At the DFT-r2SCAN level, a Zn atom (bonded to 4 O; 3.46 Å from the defect) at an O vacancy (charge +2; the missing O was bonded to 2 Ga and 1 Zn; nearest metals Ga at 2.1 Å, Zn at 2.4 Å, Zn at 3.1 Å, Ga at 3.2 Å and Zn at 3.5 Å) in amorphous In-Ga-Zn oxide (In:Ga:Zn = 1:1:2) (remark: not checked against measurements; a learned potential made the glass; without the cell's charged background, about 0.2 eV higher per unit of positive charge; with the core hole its sign may differ) shows an initial-state Zn 1s core-level binding energy shift relative to the Zn average in the defect-free film of 0.20 eV and an initial-state Zn 1s core-level binding energy shift relative to the same atom in the defect-free structure of -0.04 eV.
According to DD-RSH-CAM, silicon in an interstitial position (Si_i) in α-AlF3 (remark: a lower state may be missing; the host's gap may be too wide; this method missed its lab check) has a transition level (2+/0) above E_v of 9.45 eV, a transition level (2+/0) below E_c of 6.06 eV, an acceptor level (0/−) above E_v of 12.01 eV, an acceptor level (0/−) below E_c of 3.51 eV, a double acceptor level (−/2−) above E_v of 13.26 eV and a double acceptor level (−/2−) below E_c of 2.26 eV.
At the LAK level, an O vacancy in an W(110)–a-SiO2–W(110) sandwich containing 1.8 surplus O atoms per nm² (1.7 Å from the electrode's outer plane at interface 1, at a site bonded to 1 Si + 2 W, 8.8×10¹³ per cm²) (remark: one site in one model; unstable Bader basins) shows a Bader charge transfer from defect to electrode, in electrons gained by the electrode of 0.35.
At the LC-ωPBE-D3(BJ)/SMD//B3LYP-D4 level, the aqueous cleavage of the Si-C bond of Si(OH)3-CH=CH2 (a cluster model of a low-k film, as made or after a plasma) by F⁻ (3 further explicit waters, etchant at 1 mol/L, associative path) (remark: this method missed its lab check) shows a free energy of the pre-reaction complex with respect to the isolated reactants at 25 °C of 23.7 kJ mol⁻¹, a relative Gibbs energy of TS1 (Si-F formation, 25 °C, separated reactants taken as zero) of 61.6 kJ mol⁻¹, a Gibbs energy of the addition intermediate at 25 °C measured from the isolated reactants of 50.1 kJ mol⁻¹, a ΔG(TS2) vs. separated reactants (Si–C scission, 2 H transfers, 25 °C) of 157.8 kJ mol⁻¹ and a G(product complex) − G(separated reactants) at 25 °C of -54.3 kJ mol⁻¹.
According to LAK on r²SCAN geometries, an In atom (bonded to 5 O; 3.52 Å from the defect) at an O vacancy holding two H (charge 0; as two H on metals; the missing O was bonded to 1 In, 1 Ga and 2 Zn; nearest metals Ga at 1.8 Å, Zn at 2.0 Å, In at 2.2 Å, Zn at 2.3 Å and In at 3.6 Å) in amorphous InGaZnO4 quenched at 270 K/ps (remark: such values missed their lab check, which had only other elements; a learned potential made the glass) has a ¹¹⁵In NQCC (C_Q) of -118 MHz.
According to transition-state theory on rev-vdW-DF2//r²SCAN+rVV10 (no better than guessing on published processes), the initial uptake of tetrakis(dimethylamido)titanium after the inhibitor acetic acid (100 Pa; a layer with a one-molecule gap in each cell wherever it stays) on bare Ru(0001) against amorphous Si3N4 having 4.3 NH2 and 4.3 NH sites per nm² (precursor at 10 Pa) (remark: this method missed its lab check on sticking probabilities; first steps on ideal surfaces, not a film's selectivity; one patch of a glass that a learned potential made; the slab has a lower form; this approach missed its lab check on selectivity; uptake on Ru(0001) is rough; uptake on Si3N4 is rough) has a log10 of the uptake rate ratio of Ru(0001) to Si3N4 at 150 °C of -9.8, a log10 of the uptake rate ratio of Ru(0001) to Si3N4 at 250 °C of -8.4 and a log10 of the uptake rate ratio of Ru(0001) to Si3N4 at 350 °C of -7.5.
At the rev-vdW-DF2 level, *MoOCl4 → *MoCl4 + *O on CH3*-precovered Mo(110), 7.1 CH3* nm⁻² (1.12 nm² cell) (remark: the barrier may be too high, as the path starts above the reactants' lowest state; the layer rearranges into a higher form than its reference, and a lower one may exist) shows a molybdenum-oxygen distance in the activated complex (bond being broken) of 2.74 Å, a ν_imag of the transition state (magnitude, slab frozen) of 62 cm^-1, a net adsorbate charge at the transition state from Bader analysis of -2.20 e and an E_ZPE(TS) − E_ZPE(IS) of -0.01 eV.
According to r²SCAN + Boltzmann transport with a constant mean free path, CuSe2Tl (#122) (r2SCAN structure) (remark: this method missed its lab check; its Fermi surface is small, so slight doping could change this greatly; it has a gap, or nearly one, in some functional, so may be no metal) has an ordinary low-field Hall coefficient R_H for B ∥ a at 295 K (negative for electrons) of -524 ×10⁻¹⁰ m³/C, a low-field ordinary Hall coefficient R_H at 295 K for B ∥ c of -2550 ×10⁻¹⁰ m³/C and an ordinary ⟨R_H⟩ (295 K, B → 0, orientation average) of -1200 ×10⁻¹⁰ m³/C.
According to HSE06 on r²SCAN geometries, an O atom (bonded to 2 In and 2 Zn; to 2 In and 3 Zn without the defect; 3.06 Å from the defect) at interstitial H (charge -1; as a hydroxyl; nearest metals Zn at 2.6 Å, In at 2.6 Å, Zn at 3.0 Å, In at 3.0 Å and In at 3.2 Å) in amorphous In-Ga-Zn oxide (In:Ga:Zn = 5:1:3) (remark: such values missed their lab check; a learned potential made the glass; it may ionize in a larger cell; metals trap two of the electrons, and in HSE06 such forms are almost never as stable as charge +1; includes a lasting rearrangement of the glass) has a NQCC C_Q for ¹⁷O of -1.85 MHz.
At the RPBE on rescaled r²SCAN geometries level, oxygen in an interstitial position (O_i) in CTa (#225) (most stable site, O next to 1 C, O taken from H2O with release of H2) (remark: not checked against measurements) shows a solution energy without ZPE correction of 4.87 eV and a solution energy E_sol with r²SCAN ZPE of 4.69 eV.
According to r²SCAN+rVV10//rev-vdW-DF2, SiClOC(CH3)(CHC(CH3)(O))(ads) → acac(ads) + SiCl(ads) on NiSi(111) (Ni/Si-terminated) (acac: acetylacetonate) (remark: the same calculation in rev-vdW-DF2 missed its lab check; the barrier may be too low, as DFT didn't follow the whole path) has an E_TS − E_IS, with the adsorbed reactant as initial state of 0.69 eV.
At the ωB97M-V//ωB97X-D3(BJ) level, the gas-phase dissociative ionization e⁻ + Si(OMe)3(OAc) → Si(OMe)2(OAc)⁺ + OCH3 + 2 e⁻ (remark: not checked against measurements) shows a thermochemical onset at 0 K of 10.43 eV.
According to LAK on r²SCAN geometries, a Ga atom (bonded to 4 O; 2.78 Å from the defect) at interstitial H (charge -1; as a hydroxyl; nearest metals Ga at 2.4 Å, Ga at 2.5 Å, Ga at 2.5 Å, Ga at 2.8 Å and In at 2.9 Å) in amorphous In-Ga oxide (In:Ga = 1:1) (remark: such values missed their lab check; a learned potential made the glass; it may ionize in a larger cell; metals trap two of the electrons, and in HSE06 such forms are almost never as stable as charge +1; includes a lasting rearrangement of the glass) has a ⁷¹Ga quadrupole coupling constant (C_Q) of -25.8 MHz.
According to DD-r²SCAN, oxygen-site phosphorus (P_O) in MgO (in its lowest form at each charge) (remark: not checked against measurements) has an acceptor level (0/−) above E_v of 4.39 eV, a pressure coefficient of the energy separation from the VBM up to the (0/-1) level of 25 meV/GPa and a shift per unit pressure of the (0/-1) trap depth measured from the conduction band edge, E_C − E_T of 39 meV/GPa.
At the DFT-r2SCAN level, hydrogen in an interstitial position (H_i) in zircon-type O4SiZr (charge +1, atom: O with 1 H at 1.00 Å, 1 Si at 1.71 Å and 2 Zr at 2.32 to 2.49 Å, 1.0 Å from the defect) shows a net Bader charge on O in the ground state of -1.48 e and a Δq_Bader(O) relative to the pristine bulk of 0.00 e.
At the PBEsol on rescaled r²SCAN geometries level, a freestanding (0001) thin film (t = 0.72 nm) of NTa (#187) (5 atomic layers, both faces Ta-terminated, with 6.7 Cl atoms/nm² adsorbed in an ordered layer on the top face, 300 K, current along [11-20]) (remark: not checked against measurements; a slightly lower magnetic state may exist; the adsorbed atoms are so close that they probably repel and overlap; for the clean film: functionals differ widely on its moments) shows a fraction of the adsorbate-free film's ballistic conductance along the same lattice direction of 0.556.